compound; space group; system; functional; remark; result
YSc₄GaN₆; P3m1; -; PET-OMat-S+D3(BJ) (machine-learned potential); -; volume 11.4 Å³/atom
V5PtC2; Immm; -; r²SCAN; -; incompressibility 254 GPa
MnNiSe₂O₈; P3̄m1; -; optB88-vdW+U; not the ground state; largest atomic spin magnetic moment 4.694 μ_B
kesterite-type Cu₂ZnSnS₄; -; Y_Sn, 1 in 4; HSE; -; "calculated largest energy gap near the Fermi level 1.428 eV; calculated occupied-unoccupied gap 0.000 eV"
Co₄PtNi₈; C2/m; -; EAM (force field); without LO-TO splitting; top zone-centre optical mode 309 1/cm
ZrNi₂Si₂; I4/mmm; Hf_Zr, 1 in 5; HSE; -; N(E) within ~0.4 eV of EF 0.386 states/eV per atom
ZrInSb2; Amm2; -; r²SCAN; -; E_f -0.43 eV per atom
K₂HgGeI₆; R3; Bi_Hg, 1 in 4; GGA-PBEsol; -; "net spin magnetization integrated over the cell 1 μ_B; largest atomic spin magnetic moment 0.334 μ_B"
NbRuPt₂; P4/mmm; Cu_Pt, 12.5% Cu; r2SCAN+SOC; -; N(E) within ~0.4 eV of EF 0.497 states/eV per atom
Mg₂YCu₂Ge₂; R3̄m; (112̄0) slab, 6.3 Å film; MACE-MPA-0 (machine-learned potential); doubtful: the cells may differ in a second way, such as a distortion that only some of them made, so their differences needn't come from the stated change; surface energy per unit area 1.00 J m-2
Ta2NbP; Cmcm; (010) surface, 9.6 Å film; GGA-PBEsol; -; surface energy per unit area 2.78 J m-2
W₂Ga₂Al₇; C2/m; -; PET-OMat-S (machine-learned potential); -; E_f -0.06 eV per atom
ScAlN2; P3m1; Sn substituting for Al (site 1 of 2), 1 in 8; r2SCAN+rVV10; doubtful: it includes the strain energy of another functional's geometry; substitution energy 4.67 eV
NbAu₂; P6/mmm; Zn_Nb, 1 in 9; GGA-PBEsol; -; N(E) within ~0.4 eV of EF 0.411 states/eV per atom
TaAuZn2; Cmmm; -; r²SCAN; -; volume 15.7 Å³/atom
RbK2Cl3; Immm; (010) surface, 9.5 Å film; GGA-PBEsol; -; ionization energy 6.16 eV